| crystal | symmetry | case | theory | remark | result |
|---|---|---|---|---|---|
| HfZrO4 | Pc | Ta on Hf's site next to Y on Zr's site, polar orthorhombic phase, Hf and Zr in alternate (001) planes, charge +1, spin 1/2, about C1 symmetry, nucleus: O with 2 Hf at 2.11 to 2.16 Å, 1 Y at 2.38 Å and 1 O at 2.39 Å, with the most spin | DD-PBE0 on HSE06 geometries | a lower, rearranged state exists | ¹⁷O hyperfine coupling (A_xx + A_yy + A_zz)/3 -45.1 MHz; ¹⁷O anisotropic hfi parameter (A∥ − a)/2 -99.7 MHz; C_Q(¹⁷O) -10.9 MHz; Voronoi atomic spin population ρ 0.642 electrons |
| corundum (Al2O3) | - | interstitial Ir (Ir_i), charge -2, spin 1/2, about C1 symmetry, nucleus: O with 4 Al at 1.81 to 2.14 Å, 4.48 Å from the atom with the most spin | PBEsol on HSE06 geometries | a lower, rearranged state exists | ¹⁷O hyperfine coupling (A_xx + A_yy + A_zz)/3 -13.2 MHz; ¹⁷O anisotropic hfi parameter (A∥ − a)/2 -2.96 MHz; C_Q(¹⁷O) 3.16 MHz; Voronoi atomic spin population ρ 0.018 electrons |
| monoclinic HfO2 | P21/c | La–Lu defect pair (LaHf–LuHf), charge -1, spin 1/2, about C1 symmetry, nucleus: O with 1 O at 2.13 Å, 3 Hf at 2.19 to 2.21 Å and 1 Lu at 2.47 Å, 2.13 Å from the atom with the most spin | PBEsol on HSE06 geometries | this charge is never the stable one | ¹⁷O hyperfine coupling (A_xx + A_yy + A_zz)/3 -50.7 MHz; ¹⁷O anisotropic hfi parameter (A∥ − a)/2 -56.3 MHz; C_Q(¹⁷O) -5.01 MHz; Voronoi atomic spin population ρ 0.357 electrons |
| beta-Ga2O3 | C2/m | Mg on Ga's site next to Sn on Ga's site, charge +1, spin 1/2, on the Ga site with 6 O at a mean 2.00 Å and the Ga site with 6 O at a mean 2.00 Å, about C1 symmetry, nucleus: O with 2 Ga at 1.81 to 1.82 Å and 1 Mg at 1.98 Å, 2.89 Å from the atom with the most spin | PBEsol on HSE06 geometries | - | ¹⁷O hyperfine coupling (A_xx + A_yy + A_zz)/3 -5.30 MHz; ¹⁷O anisotropic hfi parameter (A∥ − a)/2 -13.8 MHz; C_Q(¹⁷O) 4.32 MHz; Voronoi atomic spin population ρ 0.089 electrons |
| monoclinic ZrO2 | P21/c | Fe on Zr's site, charge -2, spin 2, about C1 symmetry, nucleus: O with 3 Zr at 2.10 to 2.18 Å, 2.47 Å from the atom with the most spin | HSE06 hybrid DFT | - | ¹⁷O hyperfine coupling (A_xx + A_yy + A_zz)/3 -4.72 MHz; ¹⁷O anisotropic hfi parameter (A∥ − a)/2 -1.30 MHz; C_Q(¹⁷O) 1.35 MHz; asymmetry parameter η 0.57; Voronoi atomic spin population ρ 0.022 electrons; atomic s spin population ρ_s (PAW sphere) 0.002 electrons |
| quartz (SiO2) | P3221 | Zr–K defect pair (Zr_Si–K_i), charge 0, spin 1/2, about C1 symmetry, nucleus: O with 1 Si at 1.58 Å and 1 Zr at 2.00 Å, 2.0 Å from the atom with the most spin | HSE06 hybrid DFT | this charge is never the stable one | ¹⁷O hyperfine coupling (A_xx + A_yy + A_zz)/3 -8.90 MHz; ¹⁷O anisotropic hfi parameter (A∥ − a)/2 -1.82 MHz; C_Q(¹⁷O) -2.67 MHz; asymmetry parameter η 0.51; Voronoi atomic spin population ρ 0.040 electrons; atomic s spin population ρ_s (PAW sphere) 0.001 electrons |